Calculated properties

compound & space group & system & functional & mean atomic volume [Å³ per atom] \\
\hline
Ni4GeSi3 & R3 & -1.5% biaxial strain in the (10-10) plane & PET-OMat-S (machine-learned potential) & 11.7 \\
SrCeNiO$_{4}$ & I4mm & - & SevenNet-l3i5 (machine-learned potential) & 13.3 \\
Ga$_{2}$AlP$_{3}$ & Imm2 & - & GFN1-xTB (tight binding) & 22.1 \\
C14 Laves phase CaCd$_{2}$ & - & - & DFT-PBE & 25.7 \\